Calculated properties

Calculations on silicon replacing aluminum in cubic Sr2AlNbO6 (Fm-3m) (in the growth regime where the defect forms most readily) with r2SCAN with HSE06 band edges (remark: further charges may be stable) yield a formation energy with Fermi level at valence band top (charge +1) of -2.72 eV and a formation energy with Fermi level at valence band top (charge 0) of 1.22 eV.
With r2SCAN+rVV10 with HSE06 band edges, we obtain for a tellurium interstitial in tetragonal CsLiHgTe2 (I-4m2) (in the growth regime where the defect forms most readily) a formation energy with Fermi level at valence band top (charge -2) of 5.23 eV.
Calculations on bromine replacing tellurium in orthorhombic CoGeTe (Pbca) (in the growth regime where the defect forms most readily) with r2SCAN with HSE06 band edges yield a formation energy with Fermi level at valence band top (charge +1) of 0.86 eV and a formation energy with Fermi level at valence band top (charge 0) of 1.64 eV.
Calculations on an oxygen-on-selenium antisite defect in orthorhombic Mg2OSe (Pmmn) (in the growth regime where the defect forms most readily) with r2SCAN with HSE06 band edges yield a formation energy with Fermi level at valence band top (charge +1) of 1.78 eV, a formation energy with Fermi level at valence band top (charge 0) of 1.98 eV, a formation energy with Fermi level at valence band top (charge -1) of 5.58 eV and a formation energy with Fermi level at valence band top (charge -2) of 9.18 eV.
Calculations on hydrogen at an interstitial site in orthorhombic ordered Sr0.5Ca1.5Ge (Pmc21) (in the growth regime where the defect forms most readily) with r2SCAN with HSE06 band edges yield a formation energy with Fermi level at valence band top (charge +1) of 0.58 eV and a formation energy with Fermi level at valence band top (charge -1) of 0.99 eV.
With r2SCAN with HSE06 band edges, we obtain for a strontium interstitial in rhombohedral SrZr4(PO4)6 (R-3) (in the growth regime where the defect forms most readily) (remark: further charges may be stable) a formation energy with Fermi level at valence band top (charge +2) of -7.42 eV and a formation energy with Fermi level at valence band top (charge +1) of -2.09 eV.
Calculations on Al on Si's site in Mg2SiO4 (P-3m1) (in the growth that favours it most) with r2SCAN with HSE06 band edges (remark: further charges may be stable) yield a formation energy with Fermi level at valence band top (charge 0) of 1.80 eV and a formation energy with Fermi level at valence band top (charge -1) of 3.88 eV.
With r2SCAN with HSE06 band edges, we obtain for Ag on Cu's site in CuPN2 (I-42d) (in equilibrium with the phases into which the crystal would decompose) a formation energy with Fermi level at valence band top (charge +1) of 0.91 eV and a formation energy with Fermi level at valence band top (charge 0) of 1.01 eV.